r2SCAN+rVV10 predicts that B3ON2F (Pnma) has an energy of formation of -1.97 eV per atom.
DFT-r2SCAN predicts that RbZr5ON5 (P21/m) has a net moment of 0.00 μB per atom.
DFT-r2SCAN predicts that Cs2Na10Pt13Cu10 (C2/m) has a density of 9.17 g/cm³, an energy above competing phases of 25 meV/atom, a cohesive energy of 3.82 eV/atom and a states at Fermi level of 0.26 per eV per atom.
r2SCAN+rVV10 gives MgZn$_8$As$_2$Se$_4$S$_2$ (No. 44) a density of 4.92 g/cm³, an energy above competing phases of 78 meV/atom and a cohesive energy of 2.94 eV/atom.
r2SCANh predicts that Cd$_{15}$PbGe$_8$Si$_8$P$_{32}$ (No. 1) has a volume of 21.9 Å³ per atom.
DFT-r2SCAN predicts that SrZn$_2$As$_2$ (No. 164) has a volume of 22.4 Å³ per atom.
DFT-r2SCAN gives Ti9Si2C6 (P-31m) a net moment of 0.00 μB per atom.
r2SCAN+rVV10 predicts that TlHf$_2$AsSe$_2$(0001) surface (No. 164) has a work function of 2.64 eV.
DFT-r2SCAN gives Sr5Bi2O2 (Ima2) a net moment of 0.00 μB per atom.
r2SCAN+U gives NiAlO(AsO$_4$) (No. 62) a bulk modulus of 159 GPa.
HSE06+D3 gives Cs$_3$LiAg$_2$TeS$_2$ (No. 63) a net moment of 0.00 μB per atom.
r2SCAN+rVV10 gives Sr$_5$Pt$_2$CuAgSb$_4$Cl$_2$ (No. 156) a volume of 28.0 Å³ per atom.
DFT-r2SCAN predicts that NiAu$_{31}$Tl$_{15}$PbSb$_4$P$_{28}$(001) surface (No. 6) (slab: large) (remark: relaxed again to a volume 8% larger than its try's) has an adsorption energy of H by r2SCAN of -0.03 eV, an adsorption energy of CO by r2SCAN of -1.48 eV and an adsorption energy of H less that of CO by r2SCAN of 1.46 eV.
DFT-r2SCAN predicts that Ac3Os4Ge13 (I-4m2) has a density of 9.71 g/cm³, an energy above competing phases of 162 meV/atom, a cohesive energy of 4.91 eV/atom and a states at Fermi level of 0.27 per eV per atom.
r2SCAN+rVV10 gives Ba$_{10}$Ga$_4$O(211) surface (No. 23) a surface energy of 0.35 J/m².
r2SCAN+rVV10 predicts that Y$_5$Ge$_4$Se$_{14}$ (No. 2) has a shear modulus of 14 GPa and a Young's modulus of 37 GPa.